Computed values

the reaction Rh(hfac)(CO)2* → Rh(CF3C(O)CC(CF3)O)(CO)2* + H* on Rh(211) precovered with 10.1 H per nm² (1.78 nm² cell, hfac: hexafluoroacetylacetonate) was studied in harmonic transition-state theory on optB88-vdW//rev-vdW-DF2 (remark: the same calculation in rev-vdW-DF2 missed its lab check on clean surfaces' barriers; the barrier may be far too high, as the path may not begin at the reactant's lowest pose; may be too fast, as any rise to the separated fragments isn't counted), where its log10 k_fwd (s⁻¹) at 200 °C equals 2.2, its log10 k_fwd (s⁻¹) at 300 °C equals 4.3, its log10 k_fwd (s⁻¹) at 400 °C equals 5.7 and its log10 of the reactive uptake coefficient at 300 °C, excluding site blocking by the layer equals 0.0.
the RuO2(110)-supported Rh_2 cluster (bare support) (lowest-energy geometry found, no chemical reaction with the support) was studied in RPBE (remark: the same calculation in r2SCAN+rVV10 missed its lab check; the intact adatom is only metastable; the slab's magnetism may be an artefact), where its −E_form per atom of the adsorbed cluster, relative to isolated adatoms (positive = stable) equals 0.46 eV and its reaction energy for cluster(N) → cluster(N−1) + isolated adatom, all adsorbed equals 0.91 eV.
Within r2SCAN + T-matrix and Boltzmann transport, an As(Zn) center in zinc telluride ZnTe (charge state +1, free-carrier scattering neglected, defect concentration 1 × 10²⁰ cm⁻³) (remark: this method missed its lab check on dopants that give free carriers) is found to have a LTC at 300 K with the defect modelled solely by its mass difference ΔM of 18.0 W m⁻¹ K⁻¹.
Within ωB97X-D3(BJ), an intermediate of the gas-phase ligand exchange Hf(N(CH3)2)4 + SiH2Cl2 → Hf(N(CH3)2)3Cl + SiH2ClN(CH3)2 (singlet state, old and new bonds both present) is found to have a S − ΣS(free reactants) at 298 K, 1 bar of -201.9 J/(mol K) and a Σq_Hirshfeld (atoms of reactant 1) of 0.18 e.
Atomic phosphorus adsorbed on the (0001) surface of Ru (P6_3/mmc, #194) (stepped (01-19), unreconstructed, step type: A (close-packed, square microfacet), step sequence: alternating A/B, avg. terrace width: 10.5 Å, P line density: 1 per 8.1 Å of step) was studied in RPBE on rescaled PBEsol geometries (remark: the same calculation in r2SCAN+rVV10 missed its lab check), where its E_terrace − E_step (total energies at the most stable site of each kind, positive if the step is preferred) equals 0.66 eV, its shift in step-edge energy per unit length for terrace-to-step transfer of phosphorus equals -81 meV/Å, its log10 of the step-to-terrace site occupancy ratio (most stable site of each, dilute Boltzmann estimate at 25 °C) equals 11.2, its log10 of the step-to-terrace site occupancy ratio (most stable site of each, dilute Boltzmann estimate at 200 °C) equals 7.1 and its log10 of the step-to-terrace site occupancy ratio (most stable site of each, dilute Boltzmann estimate at 400 °C) equals 5.0.
the Mo/o-Hf0.5Zr0.5O2/Mo stack in short circuit ((001)-oriented Pca2_1 film, (110)-oriented metal) (8 cation planes, ordered alloy, coherently strained bcc Mo, abrupt single-domain, P (vs cubic fluorite) from bottom to top, O_i between cation planes 6 and 7 from the bottom, 1 per 79 Å², neutral cell) was studied in PBEsol on r2SCAN+rVV10 geometries (remark: not checked against measurements; includes a change in the film far from the defect), where its formation energy of the added O, relative to O2 at 0 K, uncorrected equals -1.76 eV.
An ordered monolayer of the sulfonic acid C8H18O3S (R-SO3H → RSO3* + ½ H2, R = octyl) on clean Ta(110) single-crystal surface (surface density 4.35 molecules per nm², 1 in each cell) was studied in BEEF-vdW on rev-vdW-DF2 geometries (remark: this kind of calculation missed its lab check; such changes were mostly too negative; its size may be too small, as electrons can leak through the layer), where its change in work function after coating (Δφ) equals -3.22 eV.
Within DD-PBE0, hydrogen interstitial (H_i) in a-In-Si-Zn-O with In:Si:Zn = 3:1:2 (remark: a learned potential made the glass; not checked against measurements; some of its traps are shallow in r2SCAN, and may ionise in a larger cell) is found to have a standard deviation of the (+1/-1) charge transition level over sites of 0.26 eV and a std. dev. of ε(+1/-1) across sites, each charge state taken after any hop to lower energy of 0.25 eV.
Within DD-r2SCAN, a nearest-neighbor Mg(Ga)–Vac(Ga) pair in gallium nitride GaN (spin state with total moment 3 μB for defect charge -1 and 2 μB for defect charge -2) (remark: the spin is unsure; the pair isn't bound at some charges; such values missed their lab check) is found to have a Franck–Condon energy EFC in final charge state -1, from the ground-state geometry of initial charge state -2 of 0.52 eV, a Huang–Rhys factor S for relaxation in charge state -1 from the geometry of charge state -2 of 12, an effective mode energy in charge state -1, one-dimensional -1/-2 configuration coordinate of 35 meV, a Franck–Condon energy EFC in final charge state -2, from the ground-state geometry of initial charge state -1 of 0.61 eV, a Huang–Rhys factor S for relaxation in charge state -2 from the geometry of charge state -1 of 14 and an effective mode energy in charge state -2, one-dimensional -1/-2 configuration coordinate of 37 meV.
the Si-Si bond-breaking attack of NH2O⁻(aq) on the Si(SiH3)3-SiH3 cluster model of silicon (3 added explicit waters, c(etchant) = 1 mol/L, along the associative path) was studied in ωB97M-V/SMD//B3LYP-D4 (remark: this method missed its lab check), where its relative electronic energy of the product complex (separated reactants set to zero) equals -93.8 kJ/mol.
Within RPBE//rev-vdW-DF2, the reaction Ir(EtCp)(cod)* → Ir(EtCp)* + cod* on Ir(211) precovered with 7.7 NH per nm² (1.82 nm² cell, cod: 1,5-cyclooctadiene) (remark: an adsorbed state may be short-lived; the path may rise further; only an estimate, as no saddle converged; the reactant is unbound in this method, so this means little) is found to have an activation energy from the adsorbed reactant of 2.08 eV.
KTaO3 with the perovskite structure ((111) film, ε_biax = +2%, Cm, pseudocubic axes ordered a ≤ b ≤ c) was studied in DFT-PBEsol (remark: not checked against measurements; functionals disagree on how polar it is), where its average polar displacement of Ta along a equals 0.044 angstrom, its average Ta polar off-centering along b equals 0.044 angstrom and its average c-axis polar displacement of tantalum atoms equals 0.063 angstrom.
the reaction 2 Co(iPr-amd)2(g) + SiCl4(g) → Co2Si(s) + 4 CH3CH(CH3)NC(CH3)NC(CH3)CH3(g) + 4 HCl(g) (iPr-amd: N,N'-diisopropylacetamidinate) was studied in RPBE//rev-vdW-DF2 (remark: this method missed its lab check, putting depositions too far uphill), where its ΔEel for the reaction equals 1.92 eV, its thermodynamic driving force as ΔG of reaction at 200 °C, each gas at 1 bar equals -2.84 eV, its thermodynamic driving force as ΔG of reaction at 300 °C, each gas at 1 bar equals -3.70 eV and its thermodynamic driving force as ΔG of reaction at 400 °C, each gas at 1 bar equals -4.56 eV.
An O atom (bonded to 2 In and 2 Ga; to 1 In and 2 Ga without the defect; 3.99 Å from the defect) at an O vacancy (charge +2; the missing O was bonded to 2 In, 1 Ga and 1 Zn; nearest metals In at 2.0 Å, Zn at 2.0 Å, In at 2.4 Å, Ga at 2.6 Å and Ga at 3.6 Å) in amorphous oxide with a metal composition of In:Ga:Zn = 2:3:1 was studied in DFT-r2SCAN (remark: not checked against measurements; a learned potential made the glass; without the cell's charged background, about 0.2 eV higher per unit of positive charge; with the core hole its sign may differ), where its initial-state O 1s binding energy relative to the average for oxygen in the defect-free film equals 0.04 eV and its initial-state O 1s core-level binding energy shift relative to the same atom in the defect-free structure equals 0.26 eV.
A nearest-neighbor Mg(Al)–Vac(Al) pair in aluminum nitride AlN (spin state with total moment 3 μB for defect charge -1 and 2 μB for defect charge -2) was studied in DD-r2SCAN (remark: the spin is unsure; the pair isn't bound at some charges; the carrier moves to other atoms on the way, and a lower barrier may exist; such barriers missed their lab check, and real ones can be far lower), where its activation barrier for capture of a hole at charge -2, Marcus model equals 1.53 eV.
An O atom (bonded to 1 In, 1 Ga and 1 Zn; 3.16 Å from the defect) at an O vacancy (charge 0; the missing O was bonded to 1 Ga and 3 Zn; nearest metals Ga at 1.6 Å, Zn at 1.7 Å, Zn at 1.8 Å, Zn at 2.7 Å and Zn at 3.0 Å) in amorphous oxide with a metal composition of In:Ga:Zn = 1:3:6 was studied in DFT-r2SCAN (remark: such values missed their lab check; a learned potential made the glass), where its C_Q(¹⁷O) equals 5.29 MHz and its η (EFG) equals 0.65.